Computed values

- AlGa2Pt2 (P-3m1): PBEsol c33 284.4 GPa, c44 50.19 GPa, direction-averaged ωp 5.436 eV, ħω_p,ab 5.782 eV, bare c-axis plasma frequency ωp,c 4.667 eV, (ρλ)_avg over directions 16.35 10⁻¹⁶ Ω m²